First-principles data

Q: What does HSE06 hybrid DFT give for AgCu2Mg3(110) surface (P4/mmm) (8.8 Å thick) (remark: doubtful: it includes the strain energy of another functional's geometry)?
A: The surface energy γ is 0.95 J/m².

Q: What does PET-OMat-S (machine-learned potential) give for Mo8Ta3W(001) surface (Immm) (14.3 Å thick)?
A: The surface energy γ is 3.39 J/m².

Task: estimate the vdW-DF2 result for AuPSr(11-20) surface (P-6m2) (6.4 Å thick) (remark: doubtful: it includes the strain energy of another functional's geometry).
Answer: surface energy γ 0.81 J/m²

Q: What does DFT (PBEsol) give for Ag5HfMg4(101) surface (P4/mmm) (12.5 Å thick)?
A: The surface energy γ is 1.30 J/m².

Task: estimate the optPBE-vdW result for the (10-10) surface of MnCu4In (P63mc) (12.7 Å film) (remark: doubtful: it includes the strain energy of another functional's geometry).
Answer: surface energy γ 1.23 J/m²

Task: estimate the SevenNet-0 (machine-learned potential) result for the (11-20) surface of Hf2InC (R3m) (9.8 Å film).
Answer: surface energy γ 1.74 J/m²

Q: What does HSE06 hybrid DFT give for SnV2(110) surface (I4/mmm) (9.1 Å thick) (remark: doubtful: it includes the strain energy of another functional's geometry)?
A: The surface energy γ is 1.59 J/m².

Task: estimate the DFT (PBEsol) result for the (11-20) surface of InSbSe2 (R-3m) (10.4 Å film).
Answer: surface energy γ 0.43 J/m²

Task: estimate the HSE06 hybrid DFT result for Ir2LaZr2(100) surface (I4/mmm) (4.5 Å thick) (remark: doubtful: it includes the strain energy of another functional's geometry).
Answer: surface energy γ 1.47 J/m²

Task: estimate the PBEsol+D3 result for CdTe4Zn3(11-20) surface (R3m) (6.5 Å thick) (remark: doubtful: it includes the strain energy of another functional's geometry).
Answer: surface energy γ 0.49 J/m²

Q: What does r2SCAN+SOC give for Au4Mg3Zn(110) surface (P4/mmm) (6.9 Å thick) (remark: doubtful: it includes the strain energy of another functional's geometry)?
A: The surface energy γ is 0.89 J/m².

Q: What does DFT (PBEsol) give for AgCu3Ni2Sn2(11-20) surface (R-3m) (6.4 Å thick)?
A: The surface energy γ is 1.21 J/m².